Calculated properties

1. Ni3In2Bi2 [C2/m]: PET-OMat-S (machine-learned potential) arithmetic mean of the Voigt and Reuss shear moduli 33.09 GPa, Young's modulus (Voigt–Reuss–Hill average) 87.71 GPa, Poisson's ratio (Voigt–Reuss–Hill average) 0.325, aggregate compressional wave velocity V_P 3.580 km/s, transverse elastic wave velocity in the polycrystal 1.822 km/s, Debye temperature from elastic wave velocities 225.4 K
2. PtPdAuIn [Pmm2]: vdW-DF2 (remark: doubtful: it relaxed to a cell whose proportions differ from the given one's by over 8%) electronic DOS in a window of about ±0.2 eV centered on the Fermi energy 0.346 states/eV per atom, mean magnitude of the group velocity on the Fermi surface 7.485 10⁵ m/s
3. TiW2(100) [Fmmm], t_film = 6.3 Å: PBE electronic DOS in a window of about ±0.2 eV centered on the Fermi energy 1.256 states/eV per atom
4. Ta4NbVN6 [P-6]: rSCAN (remark: doubtful: it includes the strain energy of another functional's geometry) ΔE_mix vs. P-6 Ta2VN3 and P-6 Ta2NbN3 1.033 meV per atom
5. ordered Zr0.5Ti0.5N [Pmmn], neutral missing N atom (VN) (next to 2 Ti and 4 Zr), 32-atom supercell: PBE mean radial displacement of the defect's first coordination shell (positive outward) 0.057 angstrom, maximum host-atom displacement Δr_max 0.099 angstrom
6. AuCuSn8(010) [C222], t_film = 5.9 Å: PBE E_vac − E_F 3.71 eV
7. δ-Ni2Al3 [P-3m1], (10-10) surface, 3.5 Å film: PBEsol computed bandgap energy 0.00 eV
8. ordered Sc0.5In0.5N [I4_1/amd]: optB86b-vdW (remark: doubtful: it includes the strain energy of another functional's geometry) E_form -0.96 eV atom⁻¹
9. α-MnTe(11-20), t_film = 6.3 Å: PBEsol (remark: not the ground state) E_vac − E_F 4.55 eV; vs measured: MnTe (P63/mmc): work function = 5.14 eV (film, UPS)
10. CuAl3(110) [P4/mmm], t_film = 9.8 Å: PBEsol ⟨d_NN⟩ 2.601 angstrom, slab thickness between the outermost nuclei 8.083 angstrom, shortest nearest-neighbor distance 2.482 angstrom
11. ordered GaTe0.5S0.5, nanosheet: HSE06@PBE (remark: doubtful) ionisation energy 5.71 eV
12. Ni2PdSb4 [C2/m]: PBE (remark: doubtful: it includes the strain energy of another functional's geometry) E_form -0.08 eV atom⁻¹
13. MgHfN2 [I-42d]: PBE unit-cell edge length a 4.850 angstrom, c 9.690 angstrom, mass per unit volume 6.725 g/cm^3, ⟨d_NN⟩ 2.081 angstrom, shortest nearest-neighbor distance 2.062 angstrom
14. Al2GaB3N3P3 [P31m]: HSE06@PBE computed bandgap energy 1.82 eV
15. InSb(110), t_film = 11.6 Å: PBEsol ⟨d_NN⟩ 2.803 angstrom, slab thickness between the outermost nuclei 9.758 angstrom, shortest nearest-neighbor distance 2.785 angstrom
16. TiGeCSi [P3m1]: MACE-MPA-0 (machine-learned potential) (remark: doubtful: it relaxed to a cell whose proportions differ from the given one's by over 8%) arithmetic mean of the Voigt and Reuss shear moduli 29.38 GPa, Young's modulus (Voigt–Reuss–Hill average) 80.67 GPa, elastic tensor component C11 158.2 GPa, elastic tensor component C12 102.0 GPa, elastic tensor component C13 80.20 GPa, elastic tensor component C33 126.3 GPa
17. cubic KBH4 [F-43m], (110) surface, 7.1 Å film: PBE surface energy 0.21 J m⁻²
18. WPt [P4/mmm], (110) surface, 11.6 Å film: r2SCAN (remark: doubtful: it includes the strain energy of another functional's geometry) surface energy 2.85 J m⁻²
19. rock-salt ScAs, neutral missing As atom (VAs), 32-atom supercell: r2SCAN mean radial displacement of the defect's first coordination shell (positive outward) 0.056 angstrom, maximum host-atom displacement Δr_max 0.056 angstrom
20. ordered AlP0.5As0.5 [P3m1]: r2SCAN unit-cell edge length a 3.945 angstrom, c 19.31 angstrom
21. Hf2ZrSe6 [C2/m], sheet, 2 layers: rev-vdW-DF2 conduction band minimum below the vacuum level 5.31 eV
22. In4GaP2As3 [Imm2]: PBE E_form -0.25 eV atom⁻¹
23. Cs2RbTaO8 [I-42m]: MACE-MPA-0 (machine-learned potential) compression modulus 34 GPa
24. CuBiOTe(100) [P4/nmm], t_film = 6.0 Å: PBEsol surface energy 0.49 J m⁻²